Computed values

the aqueous oxidation of the Si-H bond of SiH(SiH3)(OH)-H (a cluster model of silicon) by H2O2, 3 further explicit waters, etchant at 1 mol/L, multistep oxidation by ωB97M-V/C-PCM//B3LYP-D4 (remark: this method missed its lab check; in ωB97M-V/SMD it lies below a neighboring minimum, so is no barrier from that side) → ΔG at 25 °C from the separated reactants to the first transition state (Si–O bond formation with hydrogen transfer) 74.4 kJ/mol
aqueous cleavage of the Ge-Ge bond of GeH2-Ge on an edge of a ten-atom cage cut from germanium and capped with H, as on a (100) face (a cluster model of germanium) by F⁻, 3 more waters included explicitly, 1 mol dm⁻³ etchant, proceeds directly with no adduct by ωB97M-V/C-PCM//B3LYP-D4 (remark: this method missed its lab check; no saddle was found, so a constrained structure stands in for it) → ΔG(TS1) vs. separated reactants (Ge-F forms, Ge-Ge breaks, 25 °C) 127.1 kJ/mol, ΔG(separated reactants → transition state 2) for forming the Ge–O bond at 25 °C 136.9 kJ/mol
the aqueous cleavage of the Si-N bond of SiF3-N(SiH3)2 (a cluster model of silicon nitride) by HF2⁻, 6 further explicit waters, etchant at 1 mol/L, associative path by PBE0-D3(BJ)/SMD//B3LYP-D4 (remark: this method missed its lab check; no saddle was found, so a constrained structure stands in for it) → ΔG_TS1 relative to the sum of the isolated reactants (Si–F bond making, T = 25 °C) 40.5 kJ/mol
the aqueous cleavage of the Ge-O bond of Ge(OH)F2-OSiH3 (a cluster model of SiGe's oxide) by HF2⁻, 3 further explicit waters, etchant at 1 mol/L, associative path by ωB97M-V/SMD//B3LYP-D4 (remark: this method missed its lab check; in ωB97M-V/SMD it lies below a neighboring minimum, so is no barrier from that side) → ΔG at 25 °C from the separated reactants to the first transition state (Ge–F bond formation with hydrogen transfer) 18.8 kJ/mol, free energy of the H-transfer transition state TS3 relative to the isolated reactants at 25 °C -46.6 kJ/mol